DFT results

| Crystal | Space group | System | Theory | Result |
|---|---|---|---|---|
| TaBa₂O₄ | I4/mmm, #139 | +0.8% axial strain in the [001] direction | hybrid DFT (HSE06) | DOS within ~0.2 eV of E_F 0.257 states/eV per atom; strain energy E_s 0.486 meV per atom; uniaxial tensile stress (negative in compression) 1.346 GPa |
| A7 P | R-3m | - | r2SCAN+D3(BJ) | DOS within ~0.2 eV of E_F 0.150 states/eV per atom; average Fermi velocity 6.320 10⁵ m/s |